We ran LC-ωPBE-D3(BJ)/SMD//B3LYP-D4 on the aqueous cleavage of the Ge-Ge bond of GeH3-GeH3 (a cluster model of germanium) by water (3 further explicit waters, in pure water, direct path with no adduct) (remark: this method missed its lab check) and found that its ΔG<sub>RC</sub> relative to isolated reactants (T = 25 °C) is 20.6 kJ mol⁻¹, its Gibbs free energy of the intermediate (bond cleaved, new group on the central atom) relative to the separated reactants at 25 °C is 156.5 kJ mol⁻¹, its ΔG of TS2 vs. separated reactants (H transfer, 25 °C) is 158.2 kJ mol⁻¹ and its ΔG of the product complex vs. separated reactants (25 °C) is 33.8 kJ mol⁻¹.